Calculated properties

At the LDA level, GeO₃Ti in R-3, no. 148 shows an electron effective mass m* of 1.24 m_0. According to SevenNet-l3i5 (machine-learned potential), W substituting for Hf in HfTa2C3 in P-3m1 (1 in 4) has a substitution energy of 2.71 eV. According to WC, CSi₃(11-20) in R3m, no. 160 (9.9 Å slab) has a vacuum work function of 4.72 eV. According to r2SCAN+D3(BJ), CsCl-type AgLi in Pm-3m, no. 221 has a DOS near EF (about ±0.2 eV) of 0.278 states/eV per atom and an average band velocity magnitude at EF of 10.76 10⁵ m/s. At the PBEsol level, BiBrO₄Sc₂ in P4/mmm, no. 123 shows a directional harmonic mean hole mass ⟨1/mh*⟩⁻¹ of 1.228 m_0, a modulus of rigidity (Hill average) of 23.07 GPa, a VRH Young's modulus of 64.34 GPa, an elastic stiffness c11 of 163.3 GPa and an elastic stiffness c12 of 90.11 GPa. According to LDA, O₂SW in P4/mmm, no. 123 (remark: doubtful: the cell and its end members may not have kept one structure) has a mixing enthalpy with respect to Pm-3m WO₃ and Pm-3m WS₃ of 7.738 meV/atom. At the GFN1-xTB (tight binding) level, P substituting for C (site 1 of 4) in GeSi4C4Sn in P3m1 (1 in 12) shows a DOS near EF (about ±0.4 eV) of 0.116 states/eV per atom. At the PET-OMat-S (machine-learned potential) level, the (100) surface of Pb5Se3Te2 in C2/m (12.7 Å film) shows an E_surf of 0.29 J/m2.